Computed values

When trigonal KIrS$_{2}$ [P$\bar{3}$m1, no. 164] is calculated with DFT-HSE06, the calculated minimum direct band gap is 2.549 eV. When monoclinic SrPSe$_{3}$ [P2$_{1}$/c, no. 14] is calculated with DFT-PBEsol, the calculated minimum direct band gap is 2.099 eV. We ran DFT-HSE06 on the (010) surface of Li2PbO3 [C2/c] (13.9 Å film) and found that its calculated minimum direct band gap is 2.638 eV. We ran HISS on the (11$\bar{2}$0) surface plane of trigonal MgZn$_{3}$Se$_{3}$Te [P3m1, no. 156] (thickness t = 6.2 Å) and found that its calculated minimum direct band gap is 3.355 eV. We ran HISS on trigonal Ca$_{2}$SnTe$_{3}$ [P$\bar{3}$m1, no. 164] and found that its calculated minimum direct band gap is 1.973 eV and its directionally averaged hole effective mass (harmonic mean) is 0.391 m_0. When a nanosheet of triclinic CaSb$_{2}$F$_{12}$ [P$\bar{1}$, no. 2] (1-layer-thick film) is calculated with rVV10, the calculated minimum direct band gap is 4.708 eV. When the (110) surface plane of orthorhombic dicopper trioxide [Fdd2, no. 43] (thickness t = 3.7 Å) is calculated with DFT-HSE06, the calculated minimum direct band gap is 1.349 eV. When marcasite-type osmium ditelluride is calculated with DFT-HSE06, the calculated minimum direct band gap is 1.613 eV. We ran WC on a (001) film of Pb3S2Br2 (about 8 Å thick (on the ordered crystal's own axes), with I for the outermost Br) and found that its calculated minimum direct band gap is 1.676 eV. We ran GAM on a nanosheet of orthorhombic LaAt$_{3}$ [Cmcm, no. 63] (thickness of 2 layers) and found that its calculated minimum direct band gap is 0.894 eV. When the (100) surface plane of monoclinic In$_{2}$Al$_{3}$N$_{5}$ [C2, no. 5] (thickness t = 14.6 Å) is calculated with AM05, the calculated minimum direct band gap is 0.857 eV. When the (11$\bar{2}$0) surface plane of trigonal MgAcReO$_{6}$ [P312, no. 149] (thickness t = 10.5 Å) is calculated with HSEsol, the calculated minimum direct band gap is 2.036 eV. We ran HISS+SOC on marrite (AgPbAsS$_{3}$) and found that its calculated minimum direct band gap is 2.094 eV. When the (11$\bar{2}$0) surface plane of rhombohedral Sn$_{3}$P$_{4}$ [R$\bar{3}$m, no. 166] (thickness t = 8.2 Å) is calculated with DFT-HSE06, the calculated minimum direct band gap is 0.338 eV. When the (11$\bar{2}$0) surface plane of trigonal TlGeSbBr$_{6}$ [P312, no. 149] (thickness t = 14.3 Å) is calculated with DFT-HSE06 (remark: doubtful: the cells may differ in a second way, such as a distortion that only some of them made, so their differences needn't come from the stated change), the calculated minimum direct band gap is 3.129 eV. When the (110) surface plane of orthorhombic SrY$_{2}$Te$_{4}$ [Cmcm, no. 63] (thickness t = 8.3 Å) is calculated with DFT-HSE06, the calculated minimum direct band gap is 2.531 eV. We ran DFT-HSE06 on the (100) surface of PbSn2Te3 [Immm] (4.5 Å film) and found that its calculated minimum direct band gap is 1.400 eV. We ran PBEsol+D3 on rhombohedral BaLaNO [R3m, no. 160] and found that its calculated minimum direct band gap is 0.908 eV. We ran DFT-HSE06 on the (001) surface of NaO4I [C2/c] (8.8 Å film) and found that its calculated minimum direct band gap is 4.165 eV. When a slab model of the (010) surface of scandium aluminate (approximately 8 Å thick, indexed in the ordered unit cell, with In on the outermost Sc sites) is calculated with HISS+SOC, the calculated minimum direct band gap is 3.939 eV. We ran rVV10 on a nanosheet of trigonal Hf$_{3}$S$_{5}$Te [P31m, no. 157] (thickness of 2 layers) and found that its calculated minimum direct band gap is 1.306 eV. We ran optB88-vdW on the (010) surface plane of monoclinic LiSnBr$_{3}$ [P2$_{1}$/m, no. 11] (thickness t = 4.3 Å) and found that its calculated minimum direct band gap is 3.423 eV. When a nanosheet of orthorhombic AgHS [Aem2, no. 39] (thickness of 2 layers) is calculated with HSE06+D3, the calculated minimum direct band gap is 3.407 eV and the directionally averaged hole effective mass (harmonic mean) is 0.444 m_0. When the (100) surface plane of tetragonal LiBaBi [P4/nmm, no. 129] (thickness t = 12.4 Å) is calculated with HISS, the calculated minimum direct band gap is 1.361 eV. We ran HSE12 on TiSi2-type RuAl$_{2}$ and found that its calculated minimum direct band gap is 1.922 eV. We ran DFT-r2SCAN on a slab model of the (001) surface of Ba$_{4}$PbAt$_{4}$ (film thickness ~11 Å, plane indexed on the ordered lattice) and found that its calculated minimum direct band gap is 0.562 eV. When the (10$\bar{1}$1) surface plane of trigonal Sn$_{3}$As$_{2}$S$_{6}$ [P$\bar{3}$, no. 147] (thickness t = 13.2 Å) is calculated with HISS, the calculated minimum direct band gap is 2.083 eV. We ran SCAN on a nanosheet of monoclinic HfSnS$_{4}$ [P2$_{1}$/m, no. 11] (1-layer-thick film) and found that its calculated minimum direct band gap is 1.967 eV. When the (101) surface plane of tetragonal InGaTe$_{2}$ [I4/mcm, no. 140] (thickness t = 5.2 Å) is calculated with DFT-HSE06, the calculated minimum direct band gap is 0.785 eV. When the (010) surface plane of monoclinic Sr$_{2}$ZnGeN [P2$_{1}$/m, no. 11] (thickness t = 3.8 Å) is calculated with DFT-PBEsol, the calculated minimum direct band gap is 0.643 eV. When the (100) surface plane of monoclinic YInSe$_{3}$ [P2$_{1}$/m, no. 11] (thickness t = 7.0 Å) is calculated with DFT-HSE06, the calculated minimum direct band gap is 2.790 eV. We ran DFT-HSE06 on the (100) surface plane of tetragonal MgBeSn$_{2}$As$_{4}$ [I$\bar{4}$, no. 82] (thickness t = 5.8 Å) and found that its calculated minimum direct band gap is 1.004 eV.